DFT results

Ba2PtZn in Amm2, no. 38 by r²SCAN, from the Fermi surface => mean plasma frequency 3.05 eV
MgNi3Si2 in Imm2 by phonons alone in r²SCAN, at 300 K => r2SCAN electron mean free path at 300 K 9.9 nm
Zn2V3O8 in P63mc, no. 186 by Meep, on r²SCAN+U with the gap of HSE06 => wire-grid polarizer extinction ratio at 365 nm 3.5 dB, WGP transmittance at 365 nm 87 %
ZrMoN in P4/nmm by r²SCAN => volume 13.5 A^3/atom
CrB-type vanadium monoboride in Cmcm, no. 63 by r²SCAN => ratio of the second-largest to the largest principal plasma energy 0.99, solar absorption efficiency of a flat surface 43 %, visible light transmittance of a film 10 nm thick 25.9 %, Q_LSP (−ε′/ε″) at 555 nm 0.00, optical reflectivity at a wavelength of 555 nm 48 %, absolute reflectance anisotropy between polarizations at 555 nm 14 points
W2B in I4/m by anisotropic Eliashberg theory in r²SCAN => r2SCAN superconducting critical temperature from the anisotropic Eliashberg equations 5.9 K [experiment: W2B (I4/mcm): superconducting temperature 3.1 K]
Hg2WO4 in C2/c, temperature: 900, bands: hse06, carriers: holes, doping: 19 by strained cells' levels (r²SCAN, without spin-orbit coupling) => DP constant for holes 4.1 eV
rubidium tantalate in R3m, no. 160 by r²SCAN => formation enthalpy -2.84 eV atom⁻¹
ZnIn2TeS3 in P2/m, no. 10 by r²SCAN+rVV10 => calculated energy gap 1.27 eV
YNi3Si2 in C2/m, no. 12, (201) face by r²SCAN => surface energy σ 2.00 J/m^2
Cu2GeTe2S in Cmc21 by Boltzmann equation in r²SCAN => relative coherence contribution to the lattice thermal conductivity at 300 K (BTE, r2SCAN) 2.44 %, mode-averaged phonon linewidth normalized by frequency at 300 K with the r2SCAN meta-GGA 2.4 %
zinc tungstate in P2/c, no. 13 by HSE => calculated minimum direct band gap 4.42 eV
Ti2BC in Cmcm, no. 63 by r²SCAN => modulus of rigidity 175 GPa, Young's modulus 416 GPa
stannite CuZn2InS4 in I-42m, no. 121 by r²SCAN+rVV10 => volume 20.1 A^3/atom
Ra2Ge in Fm-3m, no. 225 by Boltzmann equation in r²SCAN (remark: without scattering by electrons; metallic, and in good metals electrons carry most of the heat; the lattice part leaves out scattering by electrons, so may be too high) => lattice thermal conductivity anisotropy ratio κ_max/κ_min at 300 K (BTE, r2SCAN) 1.00, lowest directional κ_L at 300 K (r2SCAN, phonon BTE) 2.21 W/m·K, r2SCAN BTE lattice thermal conductivity at 300 K, averaged over x, y and z 2.21 W/m·K
NaCu4Sb2 in R-3m, no. 166 by r²SCAN+rVV10 => magnetic moment 0.00 μ_B/atom